Simulation summary

## NaBaHfBiO6 [#216], [110] axis strained by -2.25%, remaining dimensions unchanged
PBE results
remark: doubtful
hole mass (harmonic mean over directions): 1.526 m_e

## Mg2Pb3S4Se [#44], under biaxial strain of +3% in the (001) plane, other dimensions fixed
PBEsol results
hole mass (harmonic mean over directions): 0.423 m_e
energy relative to the unstrained cell: 16.51 meV/atom
mean in-plane stress, positive in tension: 3.627 GPa